Calculated properties

crystal & system & method & remark & valence band maximum below the vacuum level [eV] \\
\hline
GeSb2S2Te2 & ultrathin sheet, biaxial in-plane strain ε = -0.8% & DFT (LDA) & doubtful & 6.40 \\
Sb2SSeTe & ultrathin sheet, biaxial in-plane strain ε = +4.5% & HSE06@PBE & doubtful & 5.57 \\
InBr3 & ultrathin sheet & DFT (r2SCAN) & - & 7.68 \\
HfTe2I2 & ultrathin sheet & hybrid DFT (HSE06) & - & 5.77 \\